Simulation summary

At the r²SCAN+rVV10 level, RbCuAuSe2 (space group Cmme) shows a nearest-neighbour Cu–Se distance of 2.41 Å, a nearest-neighbour Au–Se distance of 2.44 Å and a nearest-neighbour Rb–Se distance of 3.49 Å.